Calculations on a (10-10)-oriented Pb$_3$SeTe$_2$ surface (P-3m1) (film thickness 15.5 Å) with PET-OMat-S (machine-learned potential) yield a surface energy of 0.3 J/m².
With RPBE, we obtain for a (110)-oriented indium monotelluride surface (Fm-3m) (film thickness 20.0 Å) (remark: doubtful: it includes the strain energy of another functional's geometry) a surface energy of 0.2 J/m².
With PBEsol+D3(BJ), we obtain for a (100)-oriented In$_2$S$_2$Se surface (C2) (film thickness 4.9 Å) (remark: doubtful: it includes the strain energy of another functional's geometry) a surface energy of 0.6 J/m².
With vdW-DF-cx, we obtain for a (100)-oriented RuCuAl$_4$ surface (I422) (film thickness 12.0 Å) (remark: doubtful: it includes the strain energy of another functional's geometry) a surface energy of 1.9 J/m².
With DFT-LDA, we obtain for a (001)-oriented Na$_3$HF$_2$ surface (C2/m) (film thickness 12.7 Å) a surface energy of 0.6 J/m².
Calculations on the (100) surface of FeB-type HfSi (Pnma) (6.8 Å film) with PET-OMat-S (machine-learned potential) yield a surface energy of 2.3 J/m².
With PET-OMat-S (machine-learned potential), we obtain for a (11-20)-oriented HgIn surface (R-3m) (film thickness 11.1 Å) a surface energy of 0.3 J/m².
Calculations on a (11-20)-oriented CuPt-type InAlP$_2$ surface (film thickness 6.1 Å) with PET-OMat-S (machine-learned potential) yield a surface energy of 0.7 J/m².
With EAM (force field), we obtain for the (10-10) surface of Fe2Ni (P-3m1) (7.0 Å film) a surface energy of 1.9 J/m².
Calculations on a (110)-oriented tantalum tetratelluride surface (P4/mcc) (film thickness 9.2 Å) with DFT (PBEsol) yield a surface energy of 0.2 J/m².
Calculations on a (11-20)-oriented Be$_3$ZnS$_2$Se$_2$ surface (R3m) (film thickness 9.0 Å) with PET-OMat-S (machine-learned potential) yield a surface energy of 0.3 J/m².
With DFT (PBEsol), we obtain for a (110)-oriented full-Heusler FeCo$_2$Ge surface (film thickness 8.0 Å) a surface energy of 1.9 J/m².
Calculations on a (001)-oriented θ-CuGa$_2$ surface (film thickness 11.5 Å) with DFT (PBE) (remark: doubtful: it includes the strain energy of another functional's geometry) yield a surface energy of 0.8 J/m².
Calculations on a (100)-oriented SrSnP surface (P4/nmm) (film thickness 8.6 Å) with SevenNet-l3i5 (machine-learned potential) yield a surface energy of 0.6 J/m².
Calculations on a (11-20)-oriented zinc silicon nitride surface (R-3m) (film thickness 7.1 Å) with DFT-LDA (remark: doubtful: it includes the strain energy of another functional's geometry) yield a surface energy of 2.9 J/m².
With MEAM (force field), we obtain for a (111)-oriented iron surface (Fm-3m) (film thickness 9.8 Å) a surface energy of 2.1 J/m². In the lab, Fe (phase not stated) shows a mean surface energy of 1.95 J/m² (solid-vapor surface).
Calculations on a (001)-oriented rock-salt zinc oxide surface (Fm-3m) (film thickness 14.9 Å) with DFT (PBE) (remark: doubtful: it includes the strain energy of another functional's geometry) yield a surface energy of 0.5 J/m².
Calculations on a (100)-oriented Al$_3$Sn surface (I4/mmm) (film thickness 4.3 Å) with r2SCAN meta-GGA (remark: doubtful: it includes the strain energy of another functional's geometry) yield a surface energy of 0.6 J/m².
Calculations on the (001) surface of SrF2 (Pnma) (14.8 Å film) with revPBE (remark: doubtful: it includes the strain energy of another functional's geometry) yield a surface energy of 0.4 J/m². Measurements on SrF2 (fluorite, Fm-3m) find a surface energy of 0.356 J/m² (controlled cleavage).
With r2SCAN meta-GGA, we obtain for a (110)-oriented IrNiCuAl$_3$ surface (P4mm) (film thickness 8.4 Å) (remark: doubtful: it includes the strain energy of another functional's geometry) a surface energy of 1.7 J/m².
Calculations on a (001)-oriented SrCaGe surface (Pnma) (film thickness 9.2 Å) with PET-MAD-S 1.6 (machine-learned potential) yield a surface energy of 0.7 J/m².
With DFT (PBEsol), we obtain for a (100)-oriented Ti$_5$C$_2$N$_3$ surface (C2/m) (film thickness 8.7 Å) (remark: doubtful: it includes the strain energy of another functional's geometry) a surface energy of 4.3 J/m².
With LAK, we obtain for a (11-20)-oriented ScGaN$_2$ surface (P3m1) (film thickness 8.4 Å) (remark: doubtful: it includes the strain energy of another functional's geometry) a surface energy of 1.5 J/m².
With PET-MAD-S 1.6 (machine-learned potential), we obtain for a (110)-oriented PtAgCuZn surface (Pmm2) (film thickness 8.9 Å) a surface energy of 1.1 J/m².
Calculations on a (110)-oriented MnAuZn$_2$ surface (P4/mmm) (film thickness 5.9 Å) with DFT (PBEsol) yield a surface energy of 1.5 J/m².
Calculations on the (11-20) surface of MgHgSe2 (R3m) (8.6 Å film) with DFT (PBEsol) yield a surface energy of 0.3 J/m².
Calculations on the (100) surface of Al2Cu (C2/m) (20.1 Å film) with LDA (VWN) (remark: doubtful: it includes the strain energy of another functional's geometry) yield a surface energy of 1.1 J/m².
With DFT (PBEsol), we obtain for a (110)-oriented PtHgSn surface (F-43m) (film thickness 11.3 Å) a surface energy of 0.8 J/m².
With SevenNet-0 (machine-learned potential), we obtain for a (11-20)-oriented MgZn$_4$S$_5$ surface (R3m) (film thickness 5.8 Å) a surface energy of 0.5 J/m².
With PET-OMAD-S (machine-learned potential), we obtain for a (11-20)-oriented ScGaMgO$_4$ surface (R3m) (film thickness 6.7 Å) a surface energy of 1.2 J/m².
With vdW-DF2, we obtain for a (110)-oriented GeSiO$_4$ surface (C222$_1$) (film thickness 10.2 Å) (remark: doubtful: it includes the strain energy of another functional's geometry) a surface energy of 1.2 J/m².
Calculations on a (100)-oriented tetragonal barium metaplumbate surface (film thickness 12.0 Å) with PBE+D3 (remark: doubtful: it includes the strain energy of another functional's geometry) yield a surface energy of 1.0 J/m².